Simulation summary

Within r²SCAN, Li₇H₅O in #63 is found to have an average Li Bader charge of 0.87 e, an average O Bader charge of -1.73 e and an average H Bader charge of -0.87 e.
Ag₂PdBa₄ in #12 was studied in r²SCAN, where its n(Ba 5p) per atom summed over filled states equals 6.0, its centre of gravity of the occupied Ba 5p states with respect to the Fermi energy equals -14.41 eV, its n(Pd 4d) per atom summed over filled states equals 9.7, its centre of gravity of the occupied Pd 4d states with respect to the Fermi energy equals -2.87 eV, its n(Ag 4d) per atom summed over filled states equals 9.9 and its centre of gravity of the occupied Ag 4d states with respect to the Fermi energy equals -4.92 eV.
Within r²SCAN, Ca2Ga3Ge in Pmm2 is found to have a bulk modulus B0 of 56 GPa.
Within r²SCAN+rVV10, Ir₂SnTe₆ in #12 is found to have an imaginary part of the interband dielectric function at 3 eV of 17 and an imaginary part of the interband dielectric function at 5 eV of 8.3.
LaGd(PO4)2 in I-4m2 was studied in r²SCAN, where its CB1–CB2 separation within the CBM spin channel equals 0.00 eV, its opposite-spin CB edge relative to the overall CB minimum equals 1.31 eV, its hole effective mass mh* equals 3.4 m0, its valence band DOS mass equals 6.5 m0, its 300 K effective density of valence-band states NV equals 4.2e+20 per cm³ and its energy separation to the next valence band of the same spin equals 0.00 eV.
CaAl2GeO6 in R-3 was studied in r²SCAN, where its average Ca Bader charge equals 1.66 e, its average Al Bader charge equals 2.58 e, its average Ge Bader charge equals 2.52 e and its average O Bader charge equals -1.56 e.
CrMgTeO₆ in #163 was studied in r²SCAN, where its abs(CQ) for Cr equals 13.8 MHz, its highest zero-field quadrupole resonance frequency of the Cr nuclei equals 6.92 MHz, its EFG tensor eigenvalue Vzz for Te equals 0.41 ×10²¹ V/m², its EFG asymmetry parameter η at the Te site equals 0.00, its EFG tensor eigenvalue Vzz for O equals 11.5 ×10²¹ V/m² and its EFG asymmetry parameter η at the O site equals 0.35.
Within r²SCAN+U, Na3V(BO3)(PO4) in P21/m is found to have an electron effective mass along b of 4.3 m0.
Within HSE, AuTe2S in P-1 is found to have a calculated band gap with SOC of 0.00 eV.
Ga₃Au₄Sr₂Ge in #115 was studied in r²SCAN, where its E_form equals -0.60 eV atom⁻¹.
Within r²SCAN+U, NpPbAg₂I₈ in #2 is found to have an absolute value of the spin moment μS at the Np site (SOC included) of 3.06 μB.
RaRhF6 in R-3m was studied in r²SCAN, where its electron band mass equals 23.00 m0.
InLaBaO₄ in #29 was studied in HSE, where its calculated direct band gap equals 4.16 eV and its calculated band gap with SOC equals 4.16 eV.
AgLa₂Sb₄ in #115 was studied in r²SCAN+rVV10, where its minimum Ag–Sb interatomic distance equals 2.71 Å, its nearest-neighbour Sb–Sb distance equals 3.17 Å and its minimum La–Sb interatomic distance equals 3.30 Å.
Within r²SCAN, In₃Pt₄YSr₂ in #115 is found to have an imaginary part of the interband dielectric function at 0.5 eV of 70, an imaginary part of the interband dielectric function at 0.75 eV of 46, an imaginary part of the interband dielectric function at 1 eV of 29, an imaginary part of the interband dielectric function at 1.25 eV of 23, an imaginary part of the interband dielectric function at 1.5 eV of 22 and an imaginary part of the interband dielectric function at 2 eV of 9.9.
Within r²SCAN, GaMg₂BaGe in #107 is found to have an EFG tensor eigenvalue Vzz for Ba of 6.53 ×10²¹ V/m², an EFG asymmetry parameter η at the Ba site of 0.00, an abs(CQ) for Ba of 37.3 MHz, a highest zero-field quadrupole resonance frequency of the Ba nuclei of 18.6 MHz, an EFG tensor eigenvalue Vzz for Mg of -0.66 ×10²¹ V/m² and an EFG asymmetry parameter η at the Mg site of 0.30.